First-principles data

3C-SiC crystal (F-43m) with 1.5×10²¹ beryllium atoms per cubic centimeter incorporated on 3.12% of its carbon sites, periodic array of neutral dopants, at the undoped r2SCAN lattice, second-lowest competing form, site symmetry -43m / DFT-r2SCAN (remark: not checked against measurements) / energy with respect to the energetically favoured geometry of site symmetry -42m: 0.11 eV / mean Be nearest-neighbour bond length: 2.037 Å / off-site displacement of the beryllium atom: 0.00 Å / net magnetic moment per dopant: 2 μ_B